| Compound | System | Theory | Remark | Result |
|---|---|---|---|---|
| one Au atom on free-standing monolayer 1H-WSe2 with two neighbouring empty Se columns | - | HSE06+rVV10 on r2SCAN+rVV10 geometries | not checked against measurements; leaving the opening costs more | Eb for penetration through the sheet, from the landing site 1.00 eV |
| clean InP(110) | reaction Mg(C5H5)2(g) → MgC5H5* + C5H5* (dissociative adsorption; MgC5H5 goes to the In atom and C5H5 to the P atom) at two top atoms that surface each other across a trough (bare In and bare P), 1.47 nm² cell | r2SCAN+rVV10 | - | Mg-In distance in the product between the atoms that were meant to bond 3.34 Å; product-state bond length of the newly formed C–P bond 1.99 Å |
| non-crystalline Al₂O₃ with 7.2 surface OH groups per square nanometer | reaction O-H* + WOCl4 → O-WOCl3* + HCl, surface cell area 1.11 nm², p = 10 Pa | transition-state theory on ωB97M-V//r2SCAN+rVV10 | not checked against measurements; one patch of a glass that a learned potential made; other bonds change too; the slab has a lower form | Ea,des of the gaseous product at 250 °C (Arrhenius) 0.45 eV; log10 of the first-order rate constant for desorption of the gaseous product in s⁻¹ at 250 °C 9.9 |
| AlN(10-10) surface with every topmost Al capped by one OH and every topmost N by one H | surface O atom (bonded to H and Al, and to Hf of the adsorbate; donating an H bond to O; level with the adsorbate-free surface's top heavy atom) beside the adsorbed product of the step O-H* + Hf(NMe2)4 → O-Hf(NMe2)3* + HNMe2, adsorbate coverage of 1.08 per nm² | PBEsol ΔSCF on r2SCAN+rVV10 geometries | its lab check passed, but had no case like this; the surface is metastable, as it has a lower form; the product may have lower forms | BE(O 1s) relative to E_vac of the surface prior to adsorption (single-line experimental calibration) 536.55 eV |